Simulation summary

compound & symmetry & system & theory & remark & result \\
\hline
ordered W$_{0.5}$Mo$_{0.5}$SSe & - & Cl substituting for Se in a sheet, +2.25% in-plane biaxial strain, 8.33% Cl doping & PBEsol & - & thickness d from the bottommost to the topmost atom 3.301 Å; average distance from the impurity site to the 3 nearest atoms 2.467 Å; relative change in area per atom 0.000 % \\
Ba1 O6 Pb1 Sn1 Ti1 & Imm2 & - & PBE & doubtful: the cell and its end members may not have kept one structure & excess enthalpy over a mechanical mixture of I4mm Pb$_2$TiSnO$_6$ and I4mm Ba$_2$TiSnO$_6$ 20.41 meV per atom \\
In1 Mg5 & P$\bar{6}$2m & (10$\bar{1}$0) surface, t$_{film}$ = 9.6 Å & revPBE & doubtful: it includes the strain energy of another functional's geometry & γ$_{surf}$ 0.76 J m⁻² \\
ordered YSc$_{2.5}$In$_{0.5}$N$_4$ & Cmmm & - & PBE & doubtful: it includes the strain energy of another functional's geometry & E$_{form}$ -1.53 eV atom⁻¹ \\
Bi2Te3 & R-3m & sheet, 2 layers & PBE+D3(BJ) & - & average nearest-neighbour interatomic distance 3.098 Å; thickness d from the bottommost to the topmost atom 17.71 Å; average spacing between neighboring layers 10.16 Å \\
Ga3TeSe2 & - & sheet & LDA & - & CBM depth below vacuum 4.16 eV \\
Nb1 S2 Se2 W1 & P$\bar{6}$m2 & - & rev-vdW-DF2 & doubtful & N(E) within ~0.4 eV of E$_F$ 0.414 states/eV per atom \\
Cr1 Na1 S2 & P$\bar{3}$m1 & (11$\bar{2}$0) surface, t$_{film}$ = 7.0 Å & PBE+U & - & maximum local spin moment 3.164 μB \\
Au1 Ge1 Sc1 & P6$_3$mc & neutral Au antisite on the Sc site, relative to the pure elements, supercell of 36 atoms & PET-OMat-S (machine-learned potential) & - & formation energy E$_f$ 2.82 eV \\
Ce1 Ga1 Ni2 P1 & Fmm2 & - & PBE & - & N(E) within ~0.4 eV of E$_F$ 1.537 states/eV per atom \\
ScNi2Si2 & I4/mmm & - & WC & - & N(E) within ~0.4 eV of E$_F$ 0.642 states/eV per atom \\
Pt1 Si1 Ti1 & F$\bar{4}$3m & - & PBE & - & a-axis lattice constant 5.897 Å \\
Na2HgSn & F-43m & - & PBE & doubtful: it includes the strain energy of another functional's geometry & E$_{form}$ -0.20 eV atom⁻¹ \\
Al2 Ga9 In1 Se12 & P31m & - & LDA & - & average electron effective mass 0.10 m_0 \\
La1 Ru2 Si2 & I4/mmm & (100) surface, t$_{film}$ = 8.4 Å & BLYP & doubtful: it includes the strain energy of another functional's geometry & γ$_{surf}$ 1.38 J m⁻² \\
Ge1 Hf3 O8 & P$\bar{4}$3m & neutral O vacancy defect (4-fold site), 24-site supercell & PBE & - & calculated largest gap near E$_F$ 3.117 eV; calculated E$_{LUMO}$ − E$_{HOMO}$ 3.117 eV \\